crystal & symmetry & case & theory & computed band gap [eV] & experimental value \\
\hline
NbN (niobium nitride) & #109 & - & LDA & 0.20 & NbN (phase not stated): band gap = 0 eV (a metal, no gap) \\
HfZr$_2$TiO$_8$ & #21 & (001) biaxial strain, ε = -3% & LDA & 2.84 & - \\